Calculated properties

SbBO4 (I41/amd) by DFT (r2SCAN) → volume 9 Å³/atom